Calculated properties

Formula; Symmetry; Theory; Remark; BaScAuTe₃–BaScAuSe₃ mixing energy (P21/m endmembers as reference) [meV per atom]
Ba2Sc2Au2TeSe5; Pm; PBEsol; doubtful: the cell and its end members may not have kept one structure; 31.46